## (101) surface of α-cristobalite SiO₂ with a single-silanol density of 4.9 nm⁻², etch step (*O)SiF3 + CH2F2(g) → *OCH2F + SiF4(g) (CH2F2 breaking the last Si-O back bond; once the site has reacted with 2 HF), A_cell = 1.63 nm²
transition-state theory on HSE06-D3(BJ)//r²SCAN+rVV10 results
remark: r2SCAN+rVV10 missed its lab check on barriers
log10 of the forward rate per vacant site (s⁻¹) from the gas at a reactant partial pressure of 1 Torr and 25 °C: -40.4
log10 of the forward rate per vacant site (s⁻¹) from the gas at a reactant partial pressure of 1 Torr and 250 °C: -23.1
log10 of the forward rate per vacant site (s⁻¹) from the gas at a reactant partial pressure of 1 Torr and 600 °C: -13.7
log₁₀ of the surface reaction rate constant k (s⁻¹) from the adsorbed state at 25 °C: -34.9
log₁₀ of the surface reaction rate constant k (s⁻¹) from the adsorbed state at 250 °C: -15.6
log₁₀ of the surface reaction rate constant k (s⁻¹) from the adsorbed state at 600 °C: -5.3

## HfF₄(100) facet, ligand transfer F* + TiCl4 → Cl* + TiFCl3, which hands Cl to a top Hf atom (originally bonded to 6 F), 1.52 nm² slab cell
transition-state theory on ωB97M-V//r²SCAN+rVV10 results
remark: r2SCAN+rVV10 missed its lab check on barriers; a higher saddle may lie on the way; a lower path may exist; the products lie above the transition state; the saddle may be that of another motion
base-10 logarithm of the forward rate per unoccupied site in s⁻¹, from the gas at 1 Torr, 350 °C: 4.5
log10 k (k in s⁻¹) at 150 °C, starting from the adsorbed state: 8.2
log10 k (k in s⁻¹) at 250 °C, starting from the adsorbed state: 9.1
log10 k (k in s⁻¹) at 350 °C, starting from the adsorbed state: 9.8

## β-Si₃N₄(0001) with surface densities of 6.0 NH₂/nm² and 6.0 NH/nm², etch step (*N)2(*NH)SiF + FNO(g) → (*N)2SiF2 + *NH(NO) (FNO breaking the Si-N back bond (to *NH)), 1.50 nm² slab cell
transition-state theory on HSE06-D3(BJ)//r²SCAN+rVV10 with a CCSD(T) cluster correction results
remark: r2SCAN+rVV10 missed its lab check on barriers; a lower path may exist
base-10 logarithm of the forward rate per unoccupied site in s⁻¹, from the gas at 1 Torr, 25 °C: -21.0
base-10 logarithm of the forward rate per unoccupied site in s⁻¹, from the gas at 1 Torr, 250 °C: -12.0
base-10 logarithm of the forward rate per unoccupied site in s⁻¹, from the gas at 1 Torr, 600 °C: -7.0
log10 k (k in s⁻¹) at 25 °C, starting from the adsorbed state: -12.2
log10 k (k in s⁻¹) at 250 °C, starting from the adsorbed state: -2.3

## Si(001)-(2×1)-H surface, reaction GaCl3(g) + H* → GaCl2* + HCl(g) (exchange with a surface group; the two bonds swap partners) at a surface Si atom, in-plane supercell area 2.36 nm²
transition-state theory on HSE06-D3(BJ)//r²SCAN+rVV10 results
remark: not checked against measurements
log10 of the rate in s⁻¹ per unoccupied site for gas-phase reactant at 1 Torr crossing the barrier at 400 °C: -1.0
log10 of the rate in s⁻¹ per unoccupied site for gas-phase reactant at 1 Torr crossing the barrier at 600 °C: -0.1
log10 of the rate in s⁻¹ per unoccupied site for gas-phase reactant at 1 Torr crossing the barrier at 800 °C: 0.4
log10 of the rate in s⁻¹ per unoccupied site for gas-phase reactant at 1 Torr crossing the barrier at 1000 °C: 0.8
log10 k (s⁻¹) for barrier crossing from the adsorbed state, 400 °C: 4.5
log10 k (s⁻¹) for barrier crossing from the adsorbed state, 600 °C: 6.5

## dimerized Ge(100)-(2×1) with one terminal Ge-F bond per dimer atom, etch step (*Ge)2(*GeF)GeF + HF(g) → (*Ge)(*GeF)GeF2 + *GeH (HF breaking the Ge-Ge back bond), A_cell = 1.28 nm²
transition-state theory on HSE06-D3(BJ)//r²SCAN+rVV10 results
remark: r2SCAN+rVV10 missed its lab check on barriers
log10 of the forward rate per vacant site (s⁻¹) from the gas at a reactant partial pressure of 1 Torr and 25 °C: -19.0
log10 of the forward rate per vacant site (s⁻¹) from the gas at a reactant partial pressure of 1 Torr and 250 °C: -9.5
log10 of the forward rate per vacant site (s⁻¹) from the gas at a reactant partial pressure of 1 Torr and 600 °C: -4.4
log₁₀ of the surface reaction rate constant k (s⁻¹) from the adsorbed state at 25 °C: -16.6
log₁₀ of the surface reaction rate constant k (s⁻¹) from the adsorbed state at 250 °C: -4.1
log₁₀ of the surface reaction rate constant k (s⁻¹) from the adsorbed state at 600 °C: 2.5

## otherwise H-passivated Ge(001)-2×1 surface, reaction SiH2Cl2(g) → SiH2Cl* + Cl* (dissociative adsorption; SiH2Cl goes to the Ge atom and Cl to the Si atom) at the two atoms of one dimer (bare Ge and bare Si), in-plane supercell area 2.56 nm²
transition-state theory on RPBE//r²SCAN+rVV10 results
remark: r2SCAN+rVV10 missed its lab check on barriers; a barrierless path may exist
log10 of the rate in s⁻¹ per unoccupied site for gas-phase reactant at 1 Torr crossing the barrier at 300 °C: -2.6
log10 of the rate in s⁻¹ per unoccupied site for gas-phase reactant at 1 Torr crossing the barrier at 400 °C: -2.1
log10 of the rate in s⁻¹ per unoccupied site for gas-phase reactant at 1 Torr crossing the barrier at 500 °C: -1.6